Calculated properties

## free-standing 2H-WSe2 monolayer with an Se interstitial inside the layer
dielectric-dependent range-separated hybrid r2SCAN results
q at EF = E_VBM + Eg/2: 0.00 e
largest stable q (signed): 2 e
most negative thermodynamically stable charge: -1 e

## Nb on W's site in free-standing monolayer WS2 (2H) under 2% biaxial tension
rev-vdW-DF2 results
q at EF = E_VBM + Eg/2: -1 e